Computed values

Task: estimate the r2SCAN+rVV10 result for Ge3Te2Se in C2/m, no. 12.
Answer: E_f -0.05 eV/atom

Task: estimate the r²SCAN result for CuNi4Si in C2/m, no. 12.
Answer: E_f -0.20 eV/atom

Task: estimate the r²SCAN result for AgPtPd2Ba6 in R3, no. 146.
Answer: E_f -0.47 eV/atom

Task: estimate the r2SCAN+rVV10 result for CsCaCuCl4 in P21/m.
Answer: E_f -2.06 eV/atom

Q: What does r2SCAN+rVV10 give for CrHg2Cs2Br4 in I4/mmm, no. 139?
A: The E_f is -1.25 eV/atom.

Task: estimate the r²SCAN result for AgPt6KB2 in P6/mmm, no. 191.
Answer: E_f -0.30 eV/atom

Task: estimate the r2SCAN+rVV10 result for K9Fe2S7 in P213.
Answer: E_f -1.23 eV/atom

Task: estimate the r²SCAN result for Tl2AuF8 in C2/m.
Answer: E_f -1.69 eV/atom

Task: estimate the r²SCAN result for Sn2Ti5 in C2/m, no. 12.
Answer: E_f -0.33 eV/atom

Task: estimate the r²SCAN result for UCdNa4O6 in C2/m, no. 12.
Answer: E_f -2.30 eV/atom

Task: estimate the r²SCAN result for In in R-3m, no. 166.
Answer: E_f 0.00 eV/atom

Task: estimate the r2SCAN+rVV10 result for In2Ba3Se6 in C2/c, no. 15.
Answer: E_f -1.64 eV/atom

Q: What does r2SCAN+rVV10 give for Hf2PuNa2Se6 in C2/m, no. 12?
A: The E_f is -1.58 eV/atom.

Q: What does r2SCAN+U give for CrO in Cccm, no. 66?
A: The E_f is -1.90 eV/atom.

Q: What does r2SCAN+rVV10 give for BiY4AsTe2 in P2/m, no. 10?
A: The E_f is -1.55 eV/atom.

Task: estimate the r²SCAN result for Zr3CBi in Cmmm, no. 65.
Answer: E_f -0.63 eV/atom